Simulation summary

Within PBEsol, L12 Pt3Ag (Pm-3m) (-0.5% uniaxial strain along [110]) (remark: doubtful) is found to have a DOS within ~0.2 eV of E_F of 0.914 states/eV per atom.